First-principles data

formula & space group & case & method & remark & average electron effective mass [m_0] \\
\hline
Sn4S5Se3 & P3m1 & - & PBE+D3(BJ) & doubtful: the gap is so narrow that the bands may be inverted & 0.33 \\
SnGeSi2O8 & C2 & - & GGA-PBE & - & 0.61 \\
SrPbTiSnO6 & Pmm2 & - & LDA & doubtful & 1.57 \\
ZnSiO3 & C2/m & -2.25% strain along [010], no Poisson relaxation & PW91 & - & 0.32 \\
AlBN2 & Pmm2 & at 1.5 GPa & rVV10 & - & 0.47 \\
orthorhombic ZnSiN2 & Pna21 & - & r²SCAN & - & 0.34 \\
double perovskite Cs2NaBiBr6 & - & - & GGA-PBE & - & 0.44 \\
Mo2SSe3 & P3m1 & - & PBE+D3(BJ) & - & 0.54 \\
InGaAlP3 & Cm & -1.5% [010] uniaxial strain & GGA-PBE & - & 0.12 \\
Sr3VMnO8 & R3m & - & TPSS & - & 1.87 \\
Li4Cl3Br & C2/m & (010)-plane biaxial strain: +2.4%, cell clamped out of plane & GGA-PBE & - & 0.40 \\
Ge4SSe3 & Pm & +1% uniaxial strain along [001], other dimensions held & LDA & - & 0.24 \\
BaSrTi2O6 & Amm2 & - & WC & - & 0.57 \\
W2Mo2Te5SSe2 & Cm & +2.4% biaxial strain in the (100) plane & optB88-vdW & - & 0.79 \\
K3TaNb2O9 & Cmmm & -1% uniaxial strain along [010] & GGA-PBEsol & - & 0.38 \\
SnGeO4 & Pmn21 & - & vdW-DF-cx & - & 0.15 \\